compound  symmetry  system  measured  theory  remark  result
Cu4CdZnGe2O8  P2  -  -  r²SCAN  -  shear modulus 51 GPa; Young's modulus 138 GPa
lanthanum silver oxide (LaAgO2)  R-3m  (01-12) slab  -  r²SCAN  on (01−12), O next to La, H to La and O  barrier to splitting adsorbed H2O in r2SCAN 0.16 eV; transition-state energy for splitting H2O in r2SCAN -0.55 eV
Pb2MgCdTe2O12  P-3  -  -  r2SCAN+rVV10  -  volume 13 Å³ per atom
lithium calcium copper oxide (LiCa7Cu8O16)  Cm  (102) slab  -  r²SCAN  -  surface energy 1.1 J/m²
zirconium vanadium bromide (Zr6VBr11)  P-1  (110) slab  -  r2SCAN+rVV10  -  surface energy 0.2 J/m²
Pa-Co-Al compound PaCo2Al  Fm-3m  -  -  r²SCAN  -  volume 16 Å³ per atom
Mg4Ti15ReN20  P4/m  -  -  r²SCAN  -  magnetic moment 0.0 μB per atom
strontium praseodymium aluminum oxide (SrPrAlO4)  I4mm  -  -  HSE  4f levels left out  computed band gap 4.6 eV
Bi26ThSe19S3  R3  -  -  vdW-DF-cx  -  formation energy -0.3 eV per atom
europium platinum silicide (EuPt2Si2)  I4/mmm  (103) slab  -  r²SCAN  -  surface energy 1.1 J/m²
Be2InSi2N5(112) surface  C2  -  -  r²SCAN  may be polar  surface energy 2.6 J/m²
α-sodium aluminum dioxide  -  -  NaAlO2 (Pna21): formation enthalpy = -273 kcal/mol (298 K)  r²SCAN  -  formation energy -2.8 eV per atom